First-principles data

With HSE06 hybrid DFT, we obtain for a (1 0 1) slab of tetragonal CaPd4Sn2 (space group I4/mcm) (8.7 Å film) (remark: doubtful: it includes the strain energy of another functional's geometry) a surface energy of 1.1 J/m2.

With MACE-MPA-0 (machine-learned potential), we obtain for a (0 1 0) slab of orthorhombic Pb2SnS3 (space group Pmmn) (18.6 Å film) a surface energy of 0.2 J/m2.

With r2SCAN meta-GGA, we obtain for a (1 0 1) slab of tetragonal Pt2Ni3Al5 (space group P4/mmm) (8.7 Å film) a mean distance to the nearest neighbour of 2.453 Å, a distance between the film's outermost nuclei of 8.184 Å and a shortest distance between two atoms of 2.360 Å.

Calculations on tetragonal Ni3Fe (space group P4/nmm) with r2SCAN meta-GGA yield a formation energy of 0.0 eV/atom.

With r2SCAN meta-GGA, we obtain for kermesite (Sb2OS2) an electron effective mass of 0.43 m_e.

Calculations on tetragonal CaAu4Al8 (space group I4/mmm) with MACE-MPA-0 (machine-learned potential) yield a formation energy of -0.3 eV/atom.

With r2SCAN meta-GGA, we obtain for cubic LaCrF6 (space group Fm-3m) (remark: doubtful) a hole mass (harmonic mean over directions) of 8.628 m_e.

With HSE06 hybrid DFT, we obtain for a (0 1 0) slab of monoclinic ordered In0.8Ga0.2P0.2Sb0.8 (space group Cm) (8.9 Å film) an ionization potential of 5.0 eV.

With DFT (PBEsol), we obtain for trigonal Ga7AlN5P3 (space group P3m1) a density of states within about 0.4 eV of the Fermi level of 0.054 states/eV per atom.

Calculations on a (10-10) slab of trigonal HfZr2Ru3 (space group P-3m1) (3.9 Å film) with r2SCAN meta-GGA yield a calculated band gap of 0.0 eV.

With DFT-LDA, we obtain for a Te_Sb center in cubic KBaSb (space group F-43m) (1 in 8) (remark: doubtful) a net spin moment of the cell of 0.000 μB and a largest spin moment on one atom of 0.000 μB.

Calculations on a Ta_Zr center in monoclinic ZrMo2O8 (space group C2/m) (1 in 4) with r2SCAN meta-GGA (remark: doubtful: it includes the strain energy of another functional's geometry) yield a substitution energy of 2.2 eV.

With r2SCAN+rVV10, we obtain for a V_Sn (q = 0) center (site 1 of 2) in monoclinic MgZnSn3O8 (space group Cm) (26-atom cell) (remark: doubtful) a calculated widest gap near the Fermi level of 1.703 eV.

With OFR2, we obtain for monoclinic LiAuP2 (space group C2/m) a calculated widest gap near the Fermi level of 0.344 eV and a calculated gap between filled and empty levels of 0.344 eV.

With vdW-DF, we obtain for a (3 1 1) slab of L12 MnNi3 (5.3 Å film) (remark: doubtful: it includes the strain energy of another functional's geometry) a surface energy of 2.5 J/m2.

Calculations on a V_S (q = 0) center (next to 2 Mo and 1 W) in a sheet of NbW2Mo2S10 (30-atom cell, from the pure elements) with HSE06 hybrid DFT (remark: doubtful: it includes the strain energy of another functional's geometry) yield a formation energy of 2.9 eV.

Calculations on a (010) film of MgOsO4 (about 13 Å thick ({110} on the underlying tetragonal axes), with Se for the outermost O) with HSE06 hybrid DFT yield a magnetic moment of 0.1 μB/atom.

Calculations on InAl3P2As2 (space group P1) with r2SCAN meta-GGA yield a calculated widest gap near the Fermi level of 1.392 eV and a calculated gap between filled and empty levels of 1.392 eV.

Calculations on an Al_Fe (q = 0) center in cubic FeAl2 (space group Fd-3m) (24-atom cell, Al-rich) with DFT-LDA (remark: doubtful: it includes the strain energy of another functional's geometry) yield a formation energy of 0.0 eV.

Calculations on a (1 0 0) slab of tetragonal K2PtH4 (space group P4_2/mnm) (8.3 Å film) with HISS yield an electron affinity of 1.4 eV.

Calculations on a (0 1 0) slab of monoclinic Ag2InSe2S (space group Cc) (12.5 Å film) with DFT-LDA yield a density of states within about 0.2 eV of the Fermi level of 0.640 states/eV per atom.

With r2SCAN meta-GGA, we obtain for a S_Te center (4-fold site) in cubic Nb3Sb2Te5 (space group I-43m) (1 in 20) a lattice constant a of 9.860 Å, a mean distance from the doped site to its 4 nearest neighbours of 2.823 Å and a change in volume per atom of -1.043 %.

Calculations on a Sn_Ag center in monoclinic Ag2CO3 (1 in 12) with DFT (PBEsol) yield a lattice constant a of 3.168 Å, a lattice constant b of 9.781 Å, a lattice constant c of 4.878 Å, a mean distance from the doped site to its 3 nearest neighbours of 2.260 Å and a change in volume per atom of 1.355 %.

With r2SCAN meta-GGA, we obtain for a N_C (q = 0) center in orthorhombic Ti3NbC2N2 (space group Cmmm) (32-atom cell) a density of states within about 0.4 eV of the Fermi level of 0.361 states/eV per atom.

With DFT-LDA, we obtain for MgSc2SnN4 (space group Pmm2) a calculated widest gap near the Fermi level of 0.637 eV and a calculated gap between filled and empty levels of 0.637 eV.

With DFT (PBEsol), we obtain for V substituting for Zr in ZrRuNiIn (space group F-43m) (1 in 8) a density of states within about 0.4 eV of the Fermi level of 0.739 states/eV per atom.

With revTPSS, we obtain for monoclinic ordered Al0.5In0.5VO4 (space group C2/m) (remark: doubtful: it includes the strain energy of another functional's geometry) an energy of mixing from InVO4 and AlVO4 in the Cmcm structure of -4.954 meV/atom.

With r2SCAN meta-GGA, we obtain for monoclinic ordered Ga0.25Al0.75As0.5P0.5 (space group Pm) a shear modulus (Hill average) of 49.64 GPa, a Young's modulus (Hill average) of 124.1 GPa, a Poisson's ratio (Hill average) of 0.250, a Vickers hardness (empirical estimate) of 7.496 GPa, a longitudinal speed of sound in a polycrystal of 6.536 km/s and a transverse speed of sound in a polycrystal of 3.774 km/s.

Calculations on monoclinic HfSeTe (space group Cm) with HSE06+D3(BJ) yield a density of states within about 0.4 eV of the Fermi level of 0.080 states/eV per atom.

With HSE06 hybrid DFT, we obtain for monoclinic AuAsTe (space group P2_1/c) a density of states within about 0.4 eV of the Fermi level of 0.179 states/eV per atom.

With DFT-LDA, we obtain for a (0 1 0) slab of monoclinic FeTi2Si2 (space group C2/m) (3.7 Å film) a work function of 4.6 eV.

Calculations on a Nb_Hf center in rhombohedral SrHfO3 (space group R-3c) (1 in 6) with DFT (PBEsol) yield a substitution energy of 3.0 eV.